Simulation summary

Task: estimate the PBEsol result for Si: the Si(001) surface with 1 Br, 1 P and 1 Si added, structure b4aabc.
Answer: energy from the start -1.29 eV